First-principles data

DFT-r2SCAN predicts that orthorhombic Y₃Au₄Ge₄ [Immm] has an electrons per atom (filled shells, Ge 4p) of 3.2 and a band centre from the Fermi level (filled shells, Ge 4p) of -3.49 eV.
r²SCAN+rVV10 gives monoclinic BiScIn₂S₆ [P2₁/m] a quadrupole coupling size (Sc) of 12.8 MHz and a highest NQR line (Sc) of 2.66 MHz.
DFT-r2SCAN gives tetragonal VW₂Cr [P4/mmm] a colour CIELAB (L*) of 80, a colour CIELAB (a*) of -1, a colour CIELAB (b*) of 0.00 and a colour CIELAB (C*) of 1.
DFT-r2SCAN predicts that tetragonal VFePdPt [I4̄m2] has a reflectance (450 nm) of 57 %, a reflectance (550 nm) of 60 %, a reflectance (633 nm) of 61 % and a reflectance (650 nm) of 62 %.
r²SCAN+U predicts that monoclinic La₂FeGaO₆ [P2₁/c] has an electron density of states mass of 8.8 m_e, an effective density of conduction states at 300 K of 6.5e+20 per cm³, a distance to the next conduction band of its spin of 0.00 eV, a hole mass of 1.2 m_e, a hole density of states mass of 2.4 m_e and an effective density of valence states at 300 K of 9.1e+19 per cm³.
DFT-r2SCAN predicts that hexagonal VCo₇ [P6̄m2] has a magnetisation of 1.21 T and a spin polarisation at Fermi level of -59 %.
r²SCAN+U predicts that SrMn2(PO4)2 [P-1] has a nearest neighbours (P–O) of 1.50 Å, a nearest neighbours (Mn–O) of 2.08 Å and a nearest neighbours (Sr–O) of 2.38 Å.
DFT-r2SCAN predicts that tetragonal Sr₂RhPd₃Sb₄ [P4̄m2] has an interband ε2 (3 eV) of 6.8 and an interband ε2 (5 eV) of 7.8.
DFT-r2SCAN predicts that monoclinic Mg₂Pt₂Ga₃ [C2/m] has a shear modulus of 50.2 GPa, a Young's modulus of 130 GPa, a Poisson ratio of 0.30, a density of 9.01 g/cm³, a hydrostatic bulk modulus of 105 GPa and a universal anisotropy index of 0.80.
r²SCAN+rVV10 predicts that C3H5Cl3MnN2 [C2/c] has an elastic constant (C11) of 30.7 GPa, an elastic constant (C12) of 10.0 GPa, an elastic constant (C13) of 11.0 GPa, an elastic constant (C22) of 35.1 GPa, an elastic constant (C23) of 12.9 GPa and an elastic constant (C33) of 30.9 GPa.
DFT-r2SCAN gives cubic ScMoCr₄ [F4̄3m] an elastic constant (C11) of 303 GPa, an elastic constant (C12) of 173 GPa and an elastic constant (C44) of 86.4 GPa.
DFT-r2SCAN predicts that rhombohedral BaRhPt₂Ga₄ [R3̄m] has a width of hyperbolic range of 0.00 eV and a mean interband ε2 from 800 to 2500 nm of 26.
DFT-HSE06 predicts that monoclinic FrHgF₄ [C2/c] has a calculated band gap of 2.10 eV.
DFT-r2SCAN predicts that orthorhombic Ru₂Zn₃Sn₂ [Pnma] has a wavelength (dip in reflectance) of 620 nm and a reflectance (dip in reflectance) of 42 %.
r²SCAN+U+rVV10 shifted to the HSE06 gap gives triclinic CsSrCo₂Br₈ [P1̄] a calculated onset above band gap of 0.00 eV, an onset of direct absorption at 10 per μm of 3.82 eV, a direct absorption at 589 nm of 7.5 per μm and an efficiency of an ideal solar cell 0.5 μm thick by direct absorption of 30.5 %.
r²SCAN+rVV10 gives triclinic C₁₀H₉BrO₅ [P1̄] an elastic constant (C44) of 5.5 GPa, an elastic constant (C55) of 3.6 GPa, an elastic constant (C66) of 3.5 GPa, an elastic constant (C14) of 2.2 GPa, an elastic constant (C15) of 1.1 GPa and an elastic constant (C16) of -1.8 GPa.